First-principles data

Q: What does PET-MAD-S 1.6 (machine-learned potential) give for the (010) facet of MgCu₂In₂S₅ (Cm) (d_slab = 5.9 Å)?
A: The surface energy per unit area is 0.66 J/m2.

Task: estimate the DFT (PBEsol) result for the (100) surface of NaLi2AgI4 (I-42m) (13.2 Å film).
Answer: surface energy per unit area 0.30 J/m2

Task: estimate the N12 result for the (100) facet of LaAuInGa₂ (Imm2) (d_slab = 4.3 Å).
Answer: surface energy per unit area 0.94 J/m2

Task: estimate the SCAN result for the (100) surface of BaAg2HfSe4 (I222) (10.0 Å film) (remark: doubtful: it includes the strain energy of another functional's geometry).
Answer: surface energy per unit area 0.41 J/m2

Task: estimate the BEEF-vdW result for the (112̄0) facet of SrCa₂Mg₂Ga₂ (R3̄m) (d_slab = 12.1 Å) (remark: doubtful: it includes the strain energy of another functional's geometry).
Answer: surface energy per unit area 0.74 J/m2

Q: What does r2SCAN meta-GGA give for the (001) facet of LaY₄P₅ (Immm) (d_slab = 10.0 Å)?
A: The surface energy per unit area is 1.62 J/m2.

Q: What does r2SCAN+SOC give for the (100) surface of La2Pd2In (P4/mbm) (11.7 Å film) (remark: doubtful: it includes the strain energy of another functional's geometry)?
A: The surface energy per unit area is 1.21 J/m2.

Q: What does DFT-LDA give for the (001) facet of AgZn₄ (Immm) (d_slab = 20.4 Å) (remark: doubtful: it includes the strain energy of another functional's geometry)?
A: The surface energy per unit area is 1.49 J/m2.

Q: What does PET-MAD-S 1.6+D3(BJ) (machine-learned potential) give for the (100) surface of HfSe (I41md) (10.6 Å film)?
A: The surface energy per unit area is 1.64 J/m2.

Q: What does vdW-DF-C09 give for the (101̄1) facet of Hf₂CN₄ (P3̄m1) (d_slab = 14.2 Å)?
A: The surface energy per unit area is 1.25 J/m2.

Task: estimate the r2SCAN meta-GGA result for the (110) facet of MgHfPt₂Sb₂ (I4̄2d) (d_slab = 11.1 Å).
Answer: surface energy per unit area 1.34 J/m2

Q: What does r2SCAN meta-GGA give for the (100) surface of YbCuAs2 (P4/nmm) (7.8 Å film) (remark: doubtful)?
A: The surface energy per unit area is 0.95 J/m2.

Q: What does SOGGA give for the (101̄0) facet of SrAgCu₂Sb₂ (P3̄m1) (d_slab = 7.6 Å) (remark: doubtful: it includes the strain energy of another functional's geometry)?
A: The surface energy per unit area is 0.90 J/m2.

Q: What does vdW-DF3-opt1 give for the (100) facet of Rh₂ZnIn₂ (P4/mbm) (d_slab = 13.0 Å) (remark: doubtful: it includes the strain energy of another functional's geometry)?
A: The surface energy per unit area is 1.85 J/m2.

Task: estimate the DFT (PBEsol) result for the (112̄0) facet of RbNaPb₂As₂ (P3m1) (d_slab = 4.3 Å).
Answer: surface energy per unit area 0.33 J/m2

Q: What does r2SCAN meta-GGA give for the (110) facet of BaCa₃Se₄ (P4/mmm) (d_slab = 12.2 Å)?
A: The surface energy per unit area is 0.31 J/m2.